DFT results

RPBE on r²SCAN+rVV10 geometries gives lone tin atom on a free-standing one-layer GaSe membrane with one missing Se atom in the top face (remark: not checked against measurements; may not be converged; a trap on the path costs more to leave; from below, a trap on the path costs more to leave; assumes that the spin changes freely) a penetration barrier from above, relative to the landing site of 2.17 eV and a through-layer migration barrier for an atom landing on the lower face, relative to its landing site of 1.04 eV.

RPBE on r²SCAN+rVV10 geometries gives one Rh atom on free-standing monolayer h-BN with a four-atom hole (one N and its three neighbours) whose 6 rim atoms are replaced by O (remark: not checked against measurements) a trans-sheet penetration energy barrier measured from the as-landed position of 0.64 eV.

r²SCAN+rVV10 predicts that lone nickel atom on a free-standing one-layer 1H-MoS$_{2}$ membrane with one vacant S column (two S atoms missing) (remark: not checked against measurements; the top is a crossing of two electronic states; assumes that the spin changes freely) has a trans-sheet penetration energy barrier measured from the as-landed position of 2.20 eV.

r²SCAN+rVV10 predicts that lone Mo atom on substrate-free pristine single-layer graphene (remark: not checked against measurements; assumes that the spin changes freely) has a trans-sheet penetration energy barrier measured from the as-landed position of 7.32 eV.

RPBE on rev-vdW-DF2 geometries gives single yttrium adatom on suspended monolayer NbS$_{2}$ (1H polytype) without defects (remark: not checked against measurements) a trans-sheet penetration energy barrier measured from the as-landed position of 4.43 eV.

HSE06+rVV10 on r²SCAN+rVV10 geometries gives one copper atom on an unsupported 1H-MoS$_{2}$ monolayer with two neighbouring columns of sulfur removed (remark: not checked against measurements; leaving the opening costs more) a trans-sheet penetration energy barrier measured from the as-landed position of 1.57 eV.

r²SCAN+rVV10 predicts that one chromium atom on an unsupported 1H-WS$_{2}$ monolayer with two neighbouring columns of sulfur removed (remark: not checked against measurements; a lower path may be missing; assumes that the spin changes freely) has a trans-sheet penetration energy barrier measured from the as-landed position of 2.49 eV.

r²SCAN+rVV10 predicts that single Na adatom on a free-standing pristine 1T-HfS$_{2}$ monolayer (remark: not checked against measurements; may not be converged) has a trans-sheet penetration energy barrier measured from the as-landed position of 5.27 eV.